| crystal | symmetry | method | result |
|---|---|---|---|
| cubic AuInGe | F-43m | r2SCAN meta-GGA | E_form 0.1 eV atom⁻¹ |
| orthorhombic TiCuGaAl | Pmmm | HSE06 hybrid DFT | polycrystalline shear wave velocity 3.603 km/s; ΘD (elastic) 488.1 K |